crystal  symmetry  functional  bulk over shear modulus  longitudinal sound speed [km/s]  transverse sound speed [km/s]  mean sound speed [km/s]  Debye temperature [K]  minimum lattice thermal conductivity [W/(m K)]
monoclinic K3Co2F7  No. 5  r²SCAN+U  2.18  5.35  2.86  3.19  389  1.0